* Ti4N4SO (Cm): MACE-MPA-0 (machine-learned potential) (remark: doubtful: the cell and its end members may not have kept one structure) energy of mixing from Ti2N2O and Ti2N2S in the Cmc21 structure 15.75 meV/atom